PBEsol predicts that AuAgCu (space group Imm2) has an enthalpy of formation of 0.0 eV atom⁻¹. rev-vdW-DF2 predicts that LaAgCuZn3 (space group Amm2) has a DOS near E_F (about ±0.4 eV) of 0.468 states/eV per atom. PBEsol gives Sr2BaCd (space group P4mm, no. 99) a mean atomic volume of 44 A^3/atom. HSE06 predicts that ZrIrNiSi2 (space group I-4m2, no. 119) (fixed ZrCoNiSi2 cell) has a calculated bandgap of 0.0 eV. MACE-MPA-0 (machine-learned potential) gives Mg6RuIn2 (space group P-62m, no. 189) an enthalpy of formation of -0.1 eV atom⁻¹. PBEsol gives V6Mo3Mn2Cr (space group Cmmm, no. 65) a longitudinal acoustic velocity (polycrystalline average) of 6.654 km s⁻¹, a transverse sound velocity v_t of the polycrystalline aggregate of 3.259 km s⁻¹ and a Debye temperature from elastic constants of 465.2 K. rev-vdW-DF2 predicts that ordered Mg0.5Cd0.5Te (space group P4/mmm, no. 123) has a mean atomic volume of 27 A^3/atom. r2SCAN predicts that Zr2NbCo2 (space group Immm, no. 71) has a DOS near E_F (about ±0.2 eV) of 0.850 states/eV per atom. r2SCAN gives La3Sb2S (space group P-3m1, no. 164) an enthalpy of formation of -1.8 eV atom⁻¹. PET-OMAD-S (machine-learned potential) gives KCuS (space group Pnma, no. 62) a lowest optical-branch frequency at the BZ center (negative for an imaginary mode) of 23.56 1/cm. PET-OMat-S (machine-learned potential) predicts that Mo2GaC MAX phase (space group P6_3/mmc, no. 194) (+2% uniaxial strain parallel to [1-100]) has an E_strained − E_unstrained of 3.111 meV per atom and a uniaxial normal stress (compression negative) of 3.751 GPa. PBEsol gives Y2Se3 (space group P2_1/m, no. 11) a bulk elastic modulus of 31 GPa. rVV10 gives Sc2OS2 (space group Cmc2_1, no. 36) an electron band mass of 0.87 mₑ. r2SCAN+rVV10 gives VGe2 (space group P6_222, no. 180) (remark: doubtful: it includes the strain energy of another functional's geometry) an enthalpy of formation of -0.2 eV atom⁻¹. Vashishta (force field) predicts that zinc-blende InP (ε_biax = -2.25% in the (110) plane) has an E_strained − E_unstrained of 9.817 meV per atom and a mean in-plane stress (negative in compression) of -2.743 GPa. PET-OMAD-S (machine-learned potential) predicts that Ga2Al2BAs5 (space group R3m, no. 160) has a mean atomic volume of 21 A^3/atom.